crystal, symmetry, system, functional, remark, result, measured
ordered ZnSe0.25Te0.75, No. 25, -, r2SCAN meta-GGA, without LO-TO splitting, top optical phonon 204 cm⁻¹, -
Cu1 Ir1, No. 221, -, vdW-DF2, -, energy of formation 0.27 eV per atom, -
O6 Sn2 Ti1, No. 162, -, rigid-ion Morse (force field), -, volume 11.3 Å³ per atom, -
Hg5 Se4 Te2 Zn1, No. 156, -, PET-OMAD-S (machine-learned potential), -, bulk modulus 47 GPa, -
Co1 Ni5, No. 123, +1.6% uniaxial strain parallel to [110], r2SCAN meta-GGA, -, "density of states within about 0.2 eV of the Fermi level 1.073 states/eV per atom; spin polarisation near the Fermi level -75.50 %; largest spin moment on one atom 1.986 μB; energy relative to the unstrained cell 1.443 meV/atom; uniaxial stress, positive in tension 2.650 GPa", -
TiAg2Sb, P4/mmm, -, HISS, -, calculated band gap 0.00 eV, -
Mg2GeO4 (magnesium orthogermanate), No. 36, -, HSE06+BSE, -, binding energy of the lowest direct exciton 0.571 eV; energy of the lowest bright exciton 4.785 eV; refractive index at 589 nm with excitons 1.861, "Mg2GeO4 (spinel, Fd-3m): refractive index 1.768 (at 589 nm)"
Ca1 Mg1 S2, No. 63, -, DFT (PBEsol), -, volume 21.8 Å³ per atom, -